Computed values

Q: What does EAM (force field) give for the CoPt4Ni(110) surface (P4/mmm, #123) (7.7 Å film)?
A: The surface energy σ is 2.44 J/m².

Task: estimate the DFT (LDA) result for the (110) surface of MgIrRhAl (F-43m) (4.3 Å film) (remark: doubtful: it includes the strain energy of another functional's geometry).
Answer: surface energy σ 2.23 J/m²

Task: estimate the DFT-r2SCAN result for the (010) surface of CsRbO2Cl (Cm) (4.9 Å film) (remark: doubtful: the reference from which the result counts may be unsound).
Answer: surface energy σ 0.19 J/m²

Task: estimate the HISS result for the AgCu6(100) surface (Immm, #71) (5.3 Å film) (remark: doubtful: it includes the strain energy of another functional's geometry).
Answer: surface energy σ 1.39 J/m²